At the r2SCAN+rVV10 level, a Co(0001) coating on rock salt-structured ZrC(001) shows an ideal work of separation of 2.88 J/m^2, a W_ad (capped at 2γ_metal) of 2.88 J/m^2, an angle of contact of 82.5 ° and a separation between the metal and substrate slabs of 1.82 Å. According to r2SCAN+rVV10, orthorhombic CrB₄(100) on orthorhombic BiTaO₄(010) has a minimum interfacial distance of 1.78 Å and an interfacial dipole energy of 0.668 eV. At the r2SCAN+rVV10 level, cubic Ca(111) on rhombohedral RbErS₂(0001) (remark: this method failed a lab check: work of separation) shows an ideal work of separation of 0.126 J/m^2. According to r2SCAN+rVV10, orthorhombic SrNbO₃(101) on cubic CoAl(110), coincidence cell 4 has an ideal work of separation of 2.86 J/m^2, a minimum interfacial distance of 2.03 Å and a contact potential difference Φ(film) − Φ(substrate) of -2.76 eV. According to r2SCAN+rVV10 with HSE06 band edges, trigonal Nd₂O₂Se(011̄1)/cubic Si(100), coincidence cell 4 (remark: 4f levels left out) has a valence band offset E_v(film) − E_v(substrate) of -1.51 eV and a conduction band offset E_c(film) − E_c(substrate) of 0.356 eV. According to r2SCAN, pyrochlore-type Sc₂Si₂O₇ has a formation enthalpy of -3.37 eV/atom. According to r2SCAN+rVV10, cubic Au(100) on rhombohedral CuGaO₂(011̄2) (remark: this method failed a lab check: work of separation) has an ideal work of separation of 1.16 J/m^2. At the r2SCAN+rVV10 with HSE06 band edges level, P-31m Ta2N(0001) on P-3m1 BaMg2Sb2(0001) (remark: this method failed a lab check: a barrier's change between two metals on one substrate) shows an n-SBH of 0.144 eV and a p-SBH of 1.02 eV. According to r2SCAN, MgAl₃ (Pm3̄m, #221) has an energy liberated by reaction with solid Al of 0.00 eV per Al atom and a first-step aluminum uptake by weight of starting material of 0.0 %. According to r2SCAN+rVV10, monolayer PtS2 on TiC(100) has a rigid work of separation of 0.738 J/m^2, a sheet-to-surface distance of 2.62 Å, a contact work function of 4.62 eV and a ΔE_vac on adding the sheet of 0.364 eV. At the r2SCAN+rVV10 level, Cmcm HfGe2(010) on Fm-3m TiN(100) shows an ideal work of separation of 1.71 J/m^2, a minimum interfacial distance of 2.12 Å and a contact potential difference Φ(film) − Φ(substrate) of 1.03 eV. According to r2SCAN+rVV10 with HSE06 band edges, cubic BAs(110)/rhombohedral ZnSnF₆(011̄2) has a valence band offset E_v(film) − E_v(substrate) of 5.23 eV and a conduction band offset E_c(film) − E_c(substrate) of 0.655 eV. According to TASK, Ruddlesden–Popper Ba₃Zr₂O₇ has a calculated TASK lowest direct band gap minus fundamental band gap of 0.06 eV. According to HSE06, MgGeAs2 (I-42d) has a calculated smallest valence-to-conduction band separation at the same k-point of 1.57 eV and a calculated E_gap with SO coupling of 1.51 eV. At the r2SCAN+rVV10 level, rhombohedral Ni₃S₂(101̄1) on cubic CaF₂(111), coincidence cell 2 shows a minimum interfacial distance of 2.32 Å and an interfacial dipole energy of 0.546 eV. According to r2SCAN+rVV10, hexagonal V₂AlC(0001) on tetragonal Nb₃B₂(110) has an ideal work of separation of 5.27 J/m^2, a minimum interfacial distance of 2.02 Å and a contact potential difference Φ(film) − Φ(substrate) of 0.0739 eV.